r2SCAN+rVV10 shifted to the HSE06 gap gives Fr<sub>2</sub>TaBr<sub>6</sub> in No. 225 an absorption coefficient at 589 nm from direct transitions of 0.00 per μm and a η<sub>max</sub> of an ideal 0.5 μm thick solar cell (direct transitions only) of 9.9 %.